According to r²SCAN, Mo (molybdenum) in Im-3m (under uniaxial compression along [100], all other stress components relaxed) has a d(Mo–Mo) of the most stretched bond at a compressive strain of 0% of 3.151 Å, a d(Mo–Mo) of the most stretched bond at a compressive strain of 0.8% of 3.158 Å, a d(Mo–Mo) of the most stretched bond at a compressive strain of 2% of 3.167 Å, a d(Mo–Mo) of the most stretched bond at a compressive strain of 4% of 3.184 Å, a d(Mo–Mo) of the most stretched bond at a compressive strain of 6% of 3.203 Å and a d(Mo–Mo) of the most stretched bond at a compressive strain of 8% of 3.225 Å.